Calculated properties

ωB97M-V//ωB97X-D3(BJ) run on ionizing electron collision that splits a free TeCl molecule to give Cl + Te⁺ + 2e (remark: not checked against measurements) finished: reaction threshold energy from thermochemistry at 0 K = 11.65 eV
r²SCAN-D4//ωB97X-D3(BJ) run on gas-phase ion-pair dissociation e⁻ + Zr(O)H2 → Zr(O)H⁺ + H⁻ + e⁻ (remark: not checked against measurements) finished: reaction threshold energy from thermochemistry at 0 K = 9.25 eV
B2GP-PLYP-D3(BJ)//ωB97X-D3(BJ) run on electron-attachment-induced dissociation of gaseous ZnI into I⁻ and a neutral zinc atom (remark: not checked against measurements) finished: reaction threshold energy from thermochemistry at 0 K = -1.83 eV
ωB97M-V//ωB97X-D3(BJ) run on the gas-phase dissociative ionization e⁻ + SnH2(OMe2) → SnH(OMe2) + H⁺ + 2 e⁻ (remark: not checked against measurements) finished: reaction threshold energy from thermochemistry at 0 K = 16.22 eV
PBE0-D3(BJ)//ωB97X-D3(BJ) run on gas-phase ion-pair formation e⁻ + ZnCp → Zn⁺ + Cp⁻ + e⁻ (remark: not checked against measurements) finished: reaction threshold energy from thermochemistry at 0 K = 8.27 eV
CCSD(T)//ωB97X-D3(BJ) run on the gas-phase dissociative electron attachment e⁻ + MoSCl2 → MoSCl⁻ + Cl (remark: not checked against measurements; some of this molecule's thresholds have a large triples correction) finished: reaction threshold energy from thermochemistry at 0 K = 2.17 eV
PBE0-D3(BJ)//ωB97X-D3(BJ) run on dissociative electron attachment to gas-phase VO(NH2)3 forming NH2⁻ and VO(NH2)2 (remark: not checked against measurements) finished: reaction threshold energy from thermochemistry at 0 K = 2.43 eV
CCSD(T)//ωB97X-D3(BJ) run on the gas-phase dissociative electron attachment e⁻ + AlH2(NHMe) → AlH(NHMe) + H⁻ (remark: not checked against measurements) finished: reaction threshold energy from thermochemistry at 0 K = 2.93 eV
B2GP-PLYP-D3(BJ)//ωB97X-D3(BJ) run on gas-phase ion-pair dissociation e⁻ + CBr3I → CBr3⁺ + I⁻ + e⁻ (remark: not checked against measurements) finished: reaction threshold energy from thermochemistry at 0 K = 6.51 eV
CCSD(T)//ωB97X-D3(BJ) run on the gas-phase dissociative electron attachment e⁻ + SiMeI2 → SiMeI + I⁻ (remark: not checked against measurements) finished: reaction threshold energy from thermochemistry at 0 K = -1.10 eV
r²SCAN-D4//ωB97X-D3(BJ) run on electron-attachment-induced OH loss from gas-phase Ga(OH)3 giving Ga(OH)2⁻ (remark: not checked against measurements) finished: reaction threshold energy from thermochemistry at 0 K = 2.20 eV
PBE0-D3(BJ)//ωB97X-D3(BJ) run on the gas-phase dissociative electron attachment e⁻ + GeCl2(NCMe) → GeCl(NCMe) + Cl⁻, NCMe: acetonitrile (remark: not checked against measurements) finished: reaction threshold energy from thermochemistry at 0 K = 0.44 eV
r²SCAN-D4//ωB97X-D3(BJ) run on dissociative ionization of gaseous TaCl2I into TaCl2 + I⁺ + 2 e⁻ by electron impact (remark: not checked against measurements; includes a large, rough spin-orbit shift; a ground state's spin is unsure) finished: reaction threshold energy from thermochemistry at 0 K = 13.76 eV
r²SCAN-D4//ωB97X-D3(BJ) run on dissociative electron attachment to gas-phase SnBr3I yielding SnBr3⁻ + I (remark: not checked against measurements) finished: reaction threshold energy from thermochemistry at 0 K = -1.65 eV
ωB97M-V//ωB97X-D3(BJ) run on gas-phase dissociative electron attachment e⁻ + GeCl2(OtBu) → GeCl2⁻ + OtBu (remark: not checked against measurements) finished: reaction threshold energy from thermochemistry at 0 K = 0.28 eV
r²SCAN-D4//ωB97X-D3(BJ) run on gas-phase dissociative ionization e⁻ + SiMe2(OSiH3) → SiMe(OSiH3)⁺ + CH3 + 2 e⁻ (remark: not checked against measurements) finished: reaction threshold energy from thermochemistry at 0 K = 10.09 eV
r²SCAN-D4//ωB97X-D3(BJ) run on gas-phase dissociative ionization e⁻ + GaCl2(SMe) → GaCl2⁺ + SMe + 2 e⁻ (remark: not checked against measurements) finished: reaction threshold energy from thermochemistry at 0 K = 11.43 eV
r²SCAN-D4//ωB97X-D3(BJ) run on the gas-phase dissociative electron attachment e⁻ + SiH3(SiMe3) → SiH2(SiMe3)⁻ + H (remark: not checked against measurements) finished: reaction threshold energy from thermochemistry at 0 K = 2.12 eV
r²SCAN-D4//ωB97X-D3(BJ) run on gas-phase dissociative electron attachment e⁻ + SiH2F(NsBu2) → SiHF(NsBu2)⁻ + H (remark: not checked against measurements) finished: reaction threshold energy from thermochemistry at 0 K = 2.54 eV
B2GP-PLYP-D3(BJ)//ωB97X-D3(BJ) run on gas-phase dissociative ionization e⁻ + MoMeCl3 → MoMeCl2 + Cl⁺ + 2 e⁻ (remark: not checked against measurements) finished: reaction threshold energy from thermochemistry at 0 K = 16.72 eV
PBE0-D3(BJ)//ωB97X-D3(BJ) run on Cl-atom loss on electron ionization of gaseous SnH3Cl (products: SnH3⁺ + Cl + 2 e⁻) (remark: not checked against measurements) finished: reaction threshold energy from thermochemistry at 0 K = 11.55 eV
r²SCAN-D4//ωB97X-D3(BJ) run on the gas-phase dissociative ionization e⁻ + V(NEtMe) → V⁺ + NEtMe + 2 e⁻ (remark: not checked against measurements) finished: reaction threshold energy from thermochemistry at 0 K = 9.85 eV
ωB97M-V//ωB97X-D3(BJ) run on dissociative electron attachment to gas-phase MoF2(NH2) forming NH2⁻ and MoF2 (remark: not checked against measurements) finished: reaction threshold energy from thermochemistry at 0 K = 3.08 eV
PBE0-D3(BJ)//ωB97X-D3(BJ) run on gas-phase dissociative ionization e⁻ + SiH3(hfac) → SiH2(hfac) + H⁺ + 2 e⁻, hfac: hexafluoroacetylacetonato (remark: not checked against measurements) finished: reaction threshold energy from thermochemistry at 0 K = 15.14 eV